Formula  Symmetry  Method  Result
GaAlP2  I-42d  DFT (r2SCAN)  nearest neighbours (Al–P) 2.37 Å; nearest neighbours (Ga–P) 2.37 Å
MgSbS2Br  C2/m  r²SCAN+rVV10  nearest neighbours (Sb–S) 2.48 Å; nearest neighbours (Mg–S) 2.53 Å; nearest neighbours (Mg–Br) 2.64 Å
Pr3Pd6Sb5  Pmmn  DFT (r2SCAN)  nearest neighbours (Pd–Sb) 2.63 Å; nearest neighbours (Pd–Pd) 2.77 Å; nearest neighbours (Pr–Sb) 3.32 Å
Ba2Ag  I4/mmm  r²SCAN+rVV10  nearest neighbours (Ba–Ag) 3.48 Å
CaFe3O5  Cmcm  r²SCAN+U  nearest neighbours (Fe–O) 1.91 Å; nearest neighbours (Ca–O) 2.30 Å
InSbSeS2  P21/m  r²SCAN+rVV10  nearest neighbours (In–S) 2.45 Å; nearest neighbours (Sb–S) 2.55 Å; nearest neighbours (In–Se) 2.56 Å
La6MoO12  R-3  DFT (r2SCAN)  nearest neighbours (Mo–O) 1.95 Å; nearest neighbours (La–O) 2.33 Å
ThSb  Fm-3m  r²SCAN+rVV10  nearest neighbours (Th–Sb) 3.18 Å
Rb3Mg2Br7  Cmmm  r²SCAN+rVV10  nearest neighbours (Mg–Br) 2.60 Å; nearest neighbours (Rb–Br) 3.52 Å
SrCaNi3  P3m1  r²SCAN+rVV10  nearest neighbours (Ni–Ni) 2.35 Å; nearest neighbours (Ca–Ni) 2.61 Å; nearest neighbours (Sr–Ni) 2.78 Å
SrN2 (strontium diazenide)  I4/mmm  DFT (r2SCAN)  nearest neighbours (N–N) 1.26 Å; nearest neighbours (Sr–N) 2.52 Å
SrMg2N2  P-3m1  DFT (r2SCAN)  nearest neighbours (Mg–N) 2.16 Å; nearest neighbours (Sr–N) 2.74 Å
Zn3BeSe4  I-42m  DFT (r2SCAN)  nearest neighbours (Be–Se) 2.25 Å; nearest neighbours (Zn–Se) 2.44 Å
AgHg2InSe4  I-42m  r²SCAN+rVV10  nearest neighbours (In–Se) 2.60 Å; nearest neighbours (Ag–Se) 2.63 Å; nearest neighbours (Hg–Se) 2.67 Å
Heusler Pd2MnGe  Fm-3m  DFT (r2SCAN)  nearest neighbours (Pd–Ge) 2.68 Å; nearest neighbours (Pd–Mn) 2.68 Å
ZnTa2N4  Fd-3m  DFT (r2SCAN)  nearest neighbours (Zn–N) 2.05 Å; nearest neighbours (Ta–N) 2.09 Å